compound, symmetry, system, method, remark, result
rutile TiO2 with 1 Ba for Ti and 2 F for O in 16 formula units, -, "lowest arrangement found, stress-free, space group P1, the ideal rutile cell's axes a ≤ b", r2SCAN+rVV10, not checked against measurements; the rutile cell is partly reconstructed; the rutile cell can't hold a distortion that may lower it, "a-axis lattice constant 4.645 Å; cell length b 4.663 Å; lattice parameter c 3.028 Å; volume per formula unit 32.78 Å³; largest deviation of α, β or γ from 90° 1.0 °"
InAs (F-43m) with Ge on 3.7% of the As sites (6.6×10²⁰ cm⁻³), -, "periodic array of neutral dopants, at the undoped r2SCAN+rVV10 lattice, no spin-orbit coupling", TASK on r2SCAN geometries, not checked against measurements, distance of E_F below the VB edge 0.204 eV; CBM position above E_F 0.804 eV
elementary step cyclo[C(CH2CH3)(O)CHCHCHCH]* → (EtCp)* + O* over Rh(211), -, -, harmonic transition-state theory on optB88-vdW//rev-vdW-DF2, the same calculation in rev-vdW-DF2 missed its lab check on barriers, "log10(k_1/s⁻¹), forward step, T = 200 °C 8.8; log10(k_1/s⁻¹), forward step, T = 300 °C 9.6; log10(k_1/s⁻¹), forward step, T = 400 °C 10.1; log10(k_rev/s⁻¹) at 300 °C, per site at unit coverages -0.3"
adsorbate-free W (110) facet, -, "Mo atom (in Cl2Mo; bonded to 2 Cl, and to 4 W of the surface) of reacted MoOCl4 (split into Cl2Mo (on W), O (on W) and 2 × Cl (on W)), at a coverage of 0.88/nm²", r2SCAN ΔSCF on r2SCAN+rVV10 geometries, "its lab check passed, but had no case like this; its calibration, in a metal, may not carry over; other products may be lower; less sure for a transition metal in a compound", "Mo 3d5/2 BE (vs. E_F, one-point calibration to experiment) 227.50 eV"
amorphous In-Ga-Zn oxide (In:Ga:Zn = 2:2:1), -, "Ga atom (bonded to 4 O; 3.67 Å from the defect) at interstitial H (charge -1; as H on metal; nearest metals Zn at 1.8 Å, In at 1.8 Å, Ga at 2.5 Å, Ga at 3.1 Å and In at 3.2 Å)", r2SCAN meta-GGA, "not checked against measurements; a learned potential made the glass; usually not the lowest form at this charge; without the cell's charged background, about 0.2 eV higher per unit of positive charge; with the core hole its sign may differ", "initial-state contribution to the Ga 1s binding energy shift from the average over Ga atoms in the defect-free film 0.04 eV; initial-state contribution to the Ga 1s binding energy shift, referenced to the same atom with no defect present -0.30 eV"
cyclo[CH(SiH2)CHCHCHCH] adsorbed on Ni-terminated δ-Ni2Si(100) (axes b < a < c), -, -, rev-vdW-DF2, -, "r_max(C–C), adsorbate-internal bonds 1.52 Å"
bare NiAl(110), -, "N atom (bonded to 2 C and Hf, and to Al of the surface) of intact adsorbed HfCp(NMe2)3, coverage 1.08 per nm²", PBEsol ΔSCF on r2SCAN+rVV10 geometries, "its lab check passed, but had no case like this; the hole is probably overscreened in this small cell", "N 1s BE (vs. E_F, one-point calibration to experiment) 398.94 eV"
[HfCl4(OH)2]²⁻ dissolved in water, -, "oct., spin mult. 1", B3LYP-D4/C-PCM with 12 explicit outer waters, -, average hafnium–chlorine bond length 2.580 Å; mean Hf–O(hydroxo) distance 1.991 Å; number of hydrogen bonds accepted from the solute by outer-shell water molecules 2; total number of HBs accepted from the outer solvating waters 9
dissociative electron capture by gaseous WO(NH2) to give W(NH2)⁻ and atomic oxygen, -, -, CCSD(T)//ωB97X-D3(BJ), not checked against measurements, thermochemical reaction threshold ΔE(0 K) 6.77 eV
Pd2Si, #189, "nitrogen trapped by the silicon vacancy, energetically most favorable Si site", r2SCAN meta-GGA, "not checked against measurements; the whole cell distorts, so it may depend much on the cell's size", log₁₀(N_vac/N_host) for a trapped N fraction of 0.5 at T = 100 °C -8.9; log₁₀(N_vac/N_host) for a trapped N fraction of 0.5 at T = 400 °C -5.1; log₁₀(N_vac/N_host) for a trapped N fraction of 0.5 at T = 800 °C -3.4
"amorphous HfO2 with 6.7 OH per nm², after replacing 6.7 OH per nm² by F", -, 1.20 nm² cell, r2SCAN+rVV10, "a rebuilt layer, which a real surface needn't reach; one patch of a glass that a learned potential made", "modification-induced vacuum level shift, measured against the potential deep inside the slab 2.00 eV"
melt-quenched amorphous InGaZnO4 (quench rate 270 K/ps), -, "Zn atom (bonded to 5 O; to 4 O without the defect; 3.81 Å from the defect) at interstitial H (charge -1; as H on metal; nearest metals Ga at 1.6 Å, Ga at 2.2 Å, In at 2.2 Å, Ga at 2.8 Å and Zn at 3.0 Å)", HSE06 on r2SCAN geometries, such values missed their lab check; a learned potential made the glass; usually not the lowest form at this charge, ⁶⁷Zn quadrupole coupling C_Q (eQV_zz/h) 24.5 MHz
amorphous SiO2 with a surface OH concentration of 4.1 × 10¹⁴ cm⁻², -, "etch step (*O)3Si(OH) + HCl(g) → (*O)2SiCl(OH) + *OH (HCl breaking the Si-O back bond), at one SiO₄ unit with initial-state Si–O distances of 1.59, 1.61, 1.64 and 1.65 Å, lateral cell area 1.45 nm²", r2SCAN+rVV10, "this method missed its lab check on barriers; one patch of a glass that a learned potential made; one site of one small amorphous model; the surface is metastable, as it has a lower form", E(TS) − E(adsorbed state) 1.25 eV; E_TS relative to the separated reactants 0.74 eV; barrier height for the reverse reaction 0.23 eV
monoclinic ZrO2, #14, "zirconium-site vacancy, charge -3, spin 1/2, about C1 symmetry, nucleus: Zr with 7 O at 2.07 to 2.25 Å, 3.2 Å from the atom with the most spin", HSE06 hybrid DFT, this charge is never the stable one; the isotropic part lacks core polarization, ⁹¹Zr anisotropic hyperfine coupling constant b (A∥ = a + 2b) -0.07 MHz
polar orthorhombic (Pca21) HfO2 with Al on 6.25% of the cation sites and Ta on 6.25% of the cation sites, -, "stress-free, one quasi-random Hf28Al2Ta2O64 cell", r2SCAN meta-GGA, not checked against measurements, "isotropic aggregate bulk modulus, (K_V + K_R)/2 193 GPa; shear modulus (Voigt–Reuss–Hill average) 106 GPa"
a-Si3N4 surface bearing 4.3 NH2 groups and 4.3 NH groups per nm², -, "inhibitor layer of CF3C2H4SH (bound by CF3C2H4SH + NH2* → C3H4SF3* + NH3), 1.16 nm² surface unit cell", r2SCAN+rVV10, this method missed its lab check on layers' densities and losses; one patch of a glass that a learned potential made; the slab has a lower form; this layer may not form, reaction energy per molecule for raising the grafting density from 0 to 0.9 nm⁻² -0.42 eV; reaction energy per molecule for raising the grafting density from 0.9 to 1.7 nm⁻² -0.36 eV; reaction energy per molecule for raising the grafting density from 1.7 to 2.6 nm⁻² -0.37 eV; reaction energy per molecule for raising the grafting density from 2.6 to 3.4 nm⁻² 0.03 eV; reaction energy per molecule for raising the grafting density from 3.4 to 4.3 nm⁻² 0.47 eV